First-principles data

* Rb2S4ScY in P-3m1: r2SCAN+D3(BJ) (remark: without LO-TO splitting) maximum zone-center phonon frequency (no LO-TO splitting) 347 cm^-1
* CaAg4P2 in Cmmm, +0.8% biaxial strain in the (001) plane: PET-MAD-S 1.6 (machine-learned potential) (remark: without LO-TO splitting) maximum zone-center phonon frequency (no LO-TO splitting) 348 cm^-1
* TaWN in P4/nmm: PBEsol (remark: without LO-TO splitting) maximum zone-center phonon frequency (no LO-TO splitting) 605 cm^-1
* GaPt2Zr in P63/mmc: r2SCAN (remark: without LO-TO splitting) maximum zone-center phonon frequency (no LO-TO splitting) 218 cm^-1
* HfSc3Ta4Ga4 in I4mm: r2SCAN (remark: without LO-TO splitting) maximum zone-center phonon frequency (no LO-TO splitting) 231 cm^-1
* HfS3 in P21/m, +3% uniaxial strain along [100]: LDA (remark: without LO-TO splitting) maximum zone-center phonon frequency (no LO-TO splitting) 506 cm^-1; vs observed: unstrained HfS3 (P21/m): highest zone-centre phonon 527 cm⁻¹ (298 K, Ag mode, Raman)
* As7Ga2In5 in R3m: PET-OMAD-S (machine-learned potential) (remark: without LO-TO splitting) maximum zone-center phonon frequency (no LO-TO splitting) 250 cm^-1
* HfFeIrTl in F-43m: r2SCAN (remark: without LO-TO splitting) maximum zone-center phonon frequency (no LO-TO splitting) 200 cm^-1
* F2Rb in I4/mmm, +3% uniaxial strain parallel to [100]: PBEsol (remark: without LO-TO splitting) maximum zone-center phonon frequency (no LO-TO splitting) 425 cm^-1
* ZrSc7Bi4 in I-42m, on the lattice of ZrSc7Sb4: PBEsol (remark: without LO-TO splitting) maximum zone-center phonon frequency (no LO-TO splitting) 280 cm^-1
* BeHg3S2Se2 in Fmm2, under biaxial strain of -2% in the (001) plane: HSE06 (remark: without LO-TO splitting) maximum zone-center phonon frequency (no LO-TO splitting) 519 cm^-1
* trigonal silver dicyanamide (AgC2N3), sheared by +2.25% between the [0001] and [11-20] axes: r2SCAN (remark: without LO-TO splitting) maximum zone-center phonon frequency (no LO-TO splitting) 2391 cm^-1